DFT results

r2SCAN meta-GGA run on tetragonal lithium hexafluorozirconate (P42/mnm) finished: calculated density = 3.51 g/cm^3, formation energy ΔEcp relative to the most competing phases = 27 meV atom⁻¹, cohesive energy = 5.23 eV atom⁻¹
r2SCAN meta-GGA run on tetragonal Ni4P2Ti (P42/mnm) finished: calculated density = 7.09 g/cm^3, formation energy ΔEcp relative to the most competing phases = 10 meV atom⁻¹, cohesive energy = 5.02 eV atom⁻¹, DOS at the Fermi level = 0.73 per eV per atom
r2SCAN+U run on tetragonal iron vanadate (I4/mmm) finished: calculated density = 4.11 g/cm^3, formation energy ΔEcp relative to the most competing phases = 253 meV atom⁻¹ [experimental value: FeVO4 (phase not stated): density 3.65 g/cm³ (crystalline phase)]
DFT (PBE) run on orthorhombic rubidium iodide (Cmcm) finished: calculated density = 3.61 g/cm^3, formation energy ΔEcp relative to the most competing phases = 41 meV atom⁻¹, cohesive energy = 2.52 eV atom⁻¹ [experimental value: RbI (Fm-3m): cohesive energy 2.7 eV per atom; RbI (cubic, Fm-3m): density 3.55 g/cm³ (298 K)]
r2SCAN meta-GGA run on rhombohedral cadmium titanate finished: calculated density = 5.85 g/cm^3, cohesive energy = 5.40 eV atom⁻¹ [experimental value: density 5.8 g/cm³ (ilmenite)]
r2SCAN meta-GGA run on KCu2ClF5 (Cc) finished: calculated density = 3.41 g/cm^3, formation energy ΔEcp relative to the most competing phases = 59 meV atom⁻¹, cohesive energy = 3.48 eV atom⁻¹
r2SCAN+D4 run on monoclinic BiBrF8 (P2/c) finished: calculated density = 4.52 g/cm^3, formation energy ΔEcp relative to the most competing phases = 100 meV atom⁻¹
r2SCAN meta-GGA run on tetragonal BLiRu (P-421m) finished: calculated density = 5.20 g/cm^3, formation energy ΔEcp relative to the most competing phases = -31 meV atom⁻¹, cohesive energy = 4.96 eV atom⁻¹, DOS at the Fermi level = 0.28 per eV per atom
DFT (PBE) run on rhombohedral Pd10Sn5Tm2Zr3 (R-3m) finished: calculated density = 10.10 g/cm^3, formation energy ΔEcp relative to the most competing phases = 14 meV atom⁻¹, DOS at the Fermi level = 0.46 per eV per atom
r2SCAN+rVV10 run on tetragonal CuORb (I4/mmm) finished: calculated density = 4.30 g/cm^3, formation energy ΔEcp relative to the most competing phases = -55 meV atom⁻¹, cohesive energy = 3.68 eV atom⁻¹
DFT (PBE) run on orthorhombic Be2CuGaS4 (Pmn21) finished: calculated density = 3.47 g/cm^3, formation energy ΔEcp relative to the most competing phases = 30 meV atom⁻¹, cohesive energy = 4.03 eV atom⁻¹
r2SCAN meta-GGA run on B3 beryllium sulfide finished: calculated density = 2.36 g/cm^3, formation energy ΔEcp relative to the most competing phases = -1222 meV atom⁻¹, cohesive energy = 4.60 eV atom⁻¹ [experimental value: density 2.36 g/cm³ (ZnS type), cohesive energy 824 kJ/mol (heats of formation)]
r2SCAN meta-GGA run on tetragonal AsGa2KMn (P4/nmm) finished: calculated density = 4.64 g/cm^3, formation energy ΔEcp relative to the most competing phases = 83 meV atom⁻¹, cohesive energy = 2.88 eV atom⁻¹, DOS at the Fermi level = 0.15 per eV per atom
r2SCAN meta-GGA run on MgCo2Ni2B4 (P42mc) finished: calculated density = 6.11 g/cm^3, formation energy ΔEcp relative to the most competing phases = 111 meV atom⁻¹, cohesive energy = 5.24 eV atom⁻¹, DOS at the Fermi level = 0.42 per eV per atom
r2SCAN+rVV10 run on orthorhombic Pb5PdRb2 (Cmcm) finished: calculated density = 6.90 g/cm^3, formation energy ΔEcp relative to the most competing phases = 45 meV atom⁻¹, cohesive energy = 2.93 eV atom⁻¹, DOS at the Fermi level = 0.40 per eV per atom
DFT (PBE) run on cubic F6LiMo (Fm-3m) finished: calculated density = 2.91 g/cm^3, formation energy ΔEcp relative to the most competing phases = -35 meV atom⁻¹, cohesive energy = 4.52 eV atom⁻¹, DOS at the Fermi level = 1.23 per eV per atom